Calculated properties

Mg grain-boundary diffusion in the Σ = 11 (113)[1-10] symmetric tilt GB of FCC Rh
functional: PBEsol
remark: the same calculation in r2SCAN missed its lab check
energy of the substitutional Mg above the most stable state of Mg there: 0.00 eV
energy of the pair of substitutional Mg and a vacancy on Rh sites above the most stable state of Mg there: 1.23 eV